DFT results

DFT (PBE) run on InGaAlAs₃ (P3m1), +1.5% [112̄0] uniaxial strain finished: total energy per atom referenced to zero strain = 1.347 meV/atom, axial stress under uniaxial loading (tensile positive) = 1.178 GPa
DFT (PBE) run on PbSnSe2 (R-3m) finished: V/N = 28.8 Å3/atom
DFT (PBE) run on HfWTe₈ (P422), biaxially strained by -1.5% in the (001) plane finished: electronic density of states near the Fermi level (within about 0.2 eV) = 0.294 states/eV per atom, total energy per atom referenced to zero strain = 4.005 meV/atom, mean in-plane normal stress in the tension-positive convention = -1.468 GPa
HSEsol run on SnSSe, sheet, on the lattice of PtSSe finished: CBM depth below vacuum = 4.89 eV
r2SCAN+rVV10 run on trigonal iridium ditelluride finished: electronic density of states near the Fermi level (within about 0.2 eV) = 0.534 states/eV per atom, average vF = 6.384 10⁵ m/s
PBE+D3(BJ) run on CuBiH4 (Cmmm), at 3 GPa finished: electronic density of states near the Fermi level (within about 0.2 eV) = 0.233 states/eV per atom
r2SCAN+D4 run on Al2AsSb (P3m1) finished: hole effective mass (harmonic mean over directions) = 0.266 m_0
PET-OMat-S+D3(BJ) (machine-learned potential) run on VSnS₄ (P3m1) finished: V/N = 19.9 Å3/atom
DFT (PBEsol) run on HfZrSe₄ (R3̄m) finished: V/N = 21.1 Å3/atom
PET-MAD-S 1.6 (machine-learned potential) run on Ga₂PSb (P3m1), fixed Al₂PSb cell (remark: without LO-TO splitting) finished: top zone-centre optical mode = 336 cm-1
PET-MAD-S 1.6 (machine-learned potential) run on NaY₂CuS₄ (Cmcm) finished: softest optical mode frequency at q = 0 (negative if unstable) = 35.88 cm-1
DFT (PBE) run on RuGeO₄ (Cmmm) finished: heat of formation = -1.21 eV atom⁻¹